Ru(acac)2(CO)$_{2}$* → Ru(CH$_{3}$C(O)CHC(CH$_{2}$)O)(acac)(CO)$_{2}$* + H* on Ru(0001) with 5.7 NH nm⁻² preadsorbed, 1.59 nm² cell, acac: acetylacetonate by rev-vdW-DF2 (remark: this method missed its lab check on clean surfaces' barriers; any barrier to entering the layer is left out) -> energy of the transition state relative to the gas-phase reactant -2.15 eV
MoOCl$_{4}$(ads) → MoOCl$_{3}$(ads) + Cl(ads) on Mo(321) at a CO precoverage of 7.2 nm⁻², A = 1.11 nm² by r²SCAN+rVV10//rev-vdW-DF2 (remark: the same calculation in rev-vdW-DF2 missed its lab check on clean surfaces' barriers; the layer rearranges into a higher form than its reference, and a lower one may exist; any barrier to entering the layer is left out) -> energy of the transition state relative to the gas-phase reactant -4.48 eV
reaction CH3OH* → CH3* + OH* on Ir(211) precovered with 1.6 hfac per nm², 1.82 nm² cell, hfac: hexafluoroacetylacetonate by r²SCAN+rVV10//rev-vdW-DF2 (remark: the same calculation in rev-vdW-DF2 missed its lab check on clean surfaces' barriers; any barrier to entering the layer is left out) -> energy of the transition state relative to the gas-phase reactant -0.01 eV